Calculated properties

Experimentally, ZnAl2Se4 (I-4) has a density of 4.37 g/cm³ (chalcopyrite type). According to r²SCAN+rVV10, defect chalcopyrite zinc aluminum selenide has a ρ_calc of 4.35 g/cm3, a formation energy with respect to competing phases of -32 meV atom⁻¹ and a cohesive energy of 3.83 eV/atom.
According to r²SCAN linear response, Monte Carlo, BaFe2Se2S2 in Cm has a Néel temperature from linear-response theory of 403 K.
At the DD-r²SCANH with spin-orbit coupling level, RbAuTe in Pmma shows a smallest vertical gap relative to the band gap E_g, both from DD-r2SCANH of 0.00 eV.
At the r²SCAN+rVV10 level, CsTl4BrF4 in Cmcm shows a net spin moment of 0.00 μB/atom.
According to DFT-r2SCAN, LaCo3PtBe4 in I4mm has a ρ_calc of 8.11 g/cm3, a cohesive energy of 4.63 eV/atom and a total DOS at the Fermi energy of 0.32 per eV per atom.
According to HSE06+D3, Hg3(AsO4)I in Pc has an atomic volume of 17.3 Å^3/atom.
According to rev-vdW-DF2, Cs2Ta3O5Cl7 in Amm2 (no spin) has a ρ_calc of 4.69 g/cm3.
According to r²SCAN+U, Mn7O12 in P-1 has a maximum on-site magnetic moment of 4.02 Bohr magnetons, a μ_0M of 0.00 T and a lowest energy among non-FM spin configurations, referenced to FM of -10.2 meV per magnetic atom.